Simulation summary

| Formula | Case | Method | Remark | d_min(Mo–Si), adsorbate Mo to surface Si [Å] | Nearest-neighbour distance from adsorbate Mo to surface Mo [Å] | d_min(Br–Mo), adsorbate Br to surface Mo [Å] | d_min(O–Si), adsorbate O to surface Si [Å] | d_min(O–Mo), adsorbate O to surface Mo [Å] | Longest Mo-Br bond length in the adsorbate [Å] |
|---|---|---|---|---|---|---|---|---|---|
| MoO2Br2 adsorbed on Si-terminated Mo3Si(110) precovered with 7.4 CH3 per nm² | 1.35 nm² cell | rev-vdW-DF2 | the surface itself rearranges; the layer rearranges into a higher form than its reference, and a lower one may exist; the layer has a lower arrangement that the search missed | 2.46 | 2.66 | 2.85 | 1.69 | 2.15 | 2.71 |